1. cubic yttrium oxide [#206], oxygen-site nitrogen paired with yttrium-site silicon, net charge -2, at the Y lattice position having 6 O atoms 2.25 to 2.33 Å away: DFT-r2SCAN (remark: such values missed their lab check, which had only other elements) initial-state Y 3d BE shift vs. pristine bulk (one atom at 4.4 Å from the defect center, lower-valued of 2 distinct environments there) -0.73 eV, initial-state ΔEB(Y 3d) w.r.t. perfect crystal (one atom at r = 4.4 Å from defect center, higher-valued of 2 site types at this r) -0.66 eV